First-principles data

| Compound | Space group | Case | expt. | Method | Result |
|---|---|---|---|---|---|
| AlCu2GaO4 | No. 164 | - | - | PBE+U | minimum optical phonon frequency ω_min at the Γ point (imaginary modes negative) 55.14 1/cm |
| Al2AsSb | P3m1 | - | - | DFT (PBEsol) | minimum optical phonon frequency ω_min at the Γ point (imaginary modes negative) 52.38 1/cm |
| AlGa2N4Sc | No. 6 | - | - | PET-OMAD-S (machine-learned potential) | minimum optical phonon frequency ω_min at the Γ point (imaginary modes negative) 100.2 1/cm |
| C3Nb3SiV | No. 156 | - | - | PET-OMAD-S (machine-learned potential) | minimum optical phonon frequency ω_min at the Γ point (imaginary modes negative) 64.50 1/cm |
| H2HfO6W | No. 148 | - | - | DFT (r2SCAN) | minimum optical phonon frequency ω_min at the Γ point (imaginary modes negative) -1528 1/cm |
| Ga3PAsSb | P3m1 | - | - | DFT (PBEsol) | minimum optical phonon frequency ω_min at the Γ point (imaginary modes negative) 45.26 1/cm |
| CaO3Ti | No. 148 | - | CaO3Ti (Pnma): electronic permittivity = 6 (from n squared); CaO3Ti (perovskite, Pnma): refractive index = 2.38 (at 589 nm, single value), size of the birefringence = 0.017 (at 589 nm) | DFT (r2SCAN) | minimum optical phonon frequency ω_min at the Γ point (imaginary modes negative) 190.1 1/cm; mean high-frequency relative permittivity 4.358; long-wavelength index of refraction (isotropic average) 2.087; n_e − n_o -0.225 |
| orthorhombic B2Ru | - | +2% uniaxial deformation along [001] | - | DFT (r2SCAN) | minimum optical phonon frequency ω_min at the Γ point (imaginary modes negative) 140.2 1/cm |
| ZB AsGa | - | under biaxial strain of +2% in the (110) plane, other dimensions fixed | - | PBE+D3 | minimum optical phonon frequency ω_min at the Γ point (imaginary modes negative) 247.4 1/cm |
| AuCl | I41/amd | - | - | DFT (PBE) | minimum optical phonon frequency ω_min at the Γ point (imaginary modes negative) 18.56 1/cm |
| Al4Sb3As | Amm2 | +1.6% biaxial strain in the (001) plane | - | DFT (PBE) | minimum optical phonon frequency ω_min at the Γ point (imaginary modes negative) 53.41 1/cm |
| C2Mo | No. 180 | - | - | DFT (PBE) | minimum optical phonon frequency ω_min at the Γ point (imaginary modes negative) -460.8 1/cm |
| Hf2KLaO6 | No. 123 | external pressure of 3 GPa | - | r²SCAN+D3(BJ)-ATM | minimum optical phonon frequency ω_min at the Γ point (imaginary modes negative) -33.51 1/cm |
| N2TiZr | No. 123 | - | - | DFT (PBEsol) | minimum optical phonon frequency ω_min at the Γ point (imaginary modes negative) 226.7 1/cm |
| AgCu2Ni | No. 99 | - | - | EAM (force field) | minimum optical phonon frequency ω_min at the Γ point (imaginary modes negative) 91.18 1/cm |
| BiHg2 | No. 227 | - | - | DFT (PBE) | minimum optical phonon frequency ω_min at the Γ point (imaginary modes negative) -34.80 1/cm |
| InGa5N2As4 | Pm | - | - | PET-OMAD-S (machine-learned potential) | minimum optical phonon frequency ω_min at the Γ point (imaginary modes negative) 49.62 1/cm |
| BeSe2Zn | No. 156 | under +4.5% shear between [0001] and [11-20] | - | DFT (PBE) | minimum optical phonon frequency ω_min at the Γ point (imaginary modes negative) 72.82 1/cm; mean high-frequency relative permittivity 6.505 |
| L12 Co3Ta | No. 221 | - | - | DFT (r2SCAN) | minimum optical phonon frequency ω_min at the Γ point (imaginary modes negative) 176.1 1/cm |
| vacancy-ordered double perovskite Cl6Cs2Sn | - | biaxial ε_∥ = -1%, (001) plane | - | PET-OMAD-S+D3(BJ) (machine-learned potential) | minimum optical phonon frequency ω_min at the Γ point (imaginary modes negative) 55.29 1/cm |
| HgMg2SeTe2 | No. 119 | biaxial ε_∥ = +3.6%, (001) plane | - | DFT (PBEsol) | minimum optical phonon frequency ω_min at the Γ point (imaginary modes negative) 30.27 1/cm |
| Pt4SrZr | No. 216 | - | - | PET-OMat-S (machine-learned potential) | minimum optical phonon frequency ω_min at the Γ point (imaginary modes negative) 29.52 1/cm |
| Rh3Se2Si2 | No. 166 | - | - | SevenNet-l3i5 (machine-learned potential) | minimum optical phonon frequency ω_min at the Γ point (imaginary modes negative) -124.4 1/cm |
| CGe7 | No. 156 | - | - | PET-MAD-S 1.6 (machine-learned potential) | minimum optical phonon frequency ω_min at the Γ point (imaginary modes negative) 52.25 1/cm |